{"formula": "Y2GaVO7", "sg": "Cm", "xc": "SCAN", "computed E_gap [eV]": 3.28}
{"formula": "ordered Mo0.5W0.5Te2", "sg": "C2/m, no. 12", "case": "-1.5% axial strain in the [010] direction", "xc": "PBE0", "computed E_gap [eV]": 1.80}
{"formula": "In3GaSe2S2", "sg": "P3m1", "case": "+1.5% biaxial strain in the (0001) plane", "xc": "HSE06@PBE", "computed E_gap [eV]": 1.00}
{"formula": "Cs2SnBrClI4", "sg": "I4mm", "case": "-1.5% biaxial strain in the (001) plane", "xc": "GGA-PBE", "computed E_gap [eV]": 0.31}